Calculated properties

- the Σ11 (332)[1-10] symmetric tilt grain boundary in bcc Fe: r2SCAN (remark: r2SCAN probably overstates its magnetism) nearest-neighbour Fe–Fe distance 2.31 Å